a free-standing (100) film of 6 cation layers cut from polar orthorhombic (Pca21) HfO2 (polar axis c, with 3 H2O taken up on each face per 25 Å² cell) was studied in r²SCAN+rVV10 (remark: not checked against measurements; some molecules are loosely bound and turn easily; sensitive to the arrangement of H), where its avg. cation Bader charge, cation layer no. 1 from higher-vacuum-level surface equals 2.68 e, its avg. cation Bader charge, cation layer no. 2 from higher-vacuum-level surface equals 2.66 e, its avg. cation Bader charge, cation layer no. 3 from higher-vacuum-level surface equals 2.66 e, its avg. cation Bader charge, cation layer no. 4 from higher-vacuum-level surface equals 2.66 e, its avg. cation Bader charge, cation layer no. 5 from higher-vacuum-level surface equals 2.66 e and its avg. cation Bader charge, cation layer no. 6 from higher-vacuum-level surface equals 2.68 e.

a free-standing (110) slab of tetragonal (P42/nmc) ZrO2 with 4 cation layers (indexed on a 3.6 × 3.6 × 5.2 Å cell, bare, held to its symmetry) was studied in r²SCAN+rVV10 (remark: not checked against measurements; keeps its phase only while its symmetry is held), where its mean cation Bader charge QB in cation layer 1 from the surface, averaged over the upper and lower faces equals 2.61 e and its mean cation Bader charge QB in cation layer 2 from the surface, averaged over the upper and lower faces equals 2.67 e.

Within r²SCAN+rVV10, a free-standing (001) film of 4 cation layers cut from tetragonal (P42/nmc) Hf0.5Zr0.5O2 (indexed on a 3.6 × 3.6 × 5.2 Å cell, Hf and Zr in alternate planes, in-plane lattice relaxed, with areas as cut, bare) (remark: not checked against measurements; the film left that phase as it relaxed, and what it became depends on the search) is found to have a mean cation Bader charge QB in cation layer 1 from the surface, averaged over the upper and lower faces of 2.61 e and a mean cation Bader charge QB in cation layer 2 from the surface, averaged over the upper and lower faces of 2.65 e.